DFT results

Formula & Case & Theory & Remark & Scatter (1σ) of the core-level O 1s binding-energy shift (over 32 sites) [eV] \\
\hline
non-crystalline In-Ga oxide of metal composition In:Ga = 1:1 & hydroxyl's O at interstitial H (charge -1; with two electrons trapped on metals) & HSE06 ΔSCF on r2SCAN geometries & a learned potential made the glass; some sites may ionize in a larger cell; some sites aren't minima in HSE06; most sites include a lasting rearrangement of the glass; most sites are probably less stable than at charge +1 & 0.54 \\